Computed values

Calculations on ordered Zr1.5Ti0.5N (space group Pm) with WC (remark: doubtful: it includes the strain energy of another functional's geometry) yield a ΔE vs. Amm2 order of -0.025 meV atom⁻¹.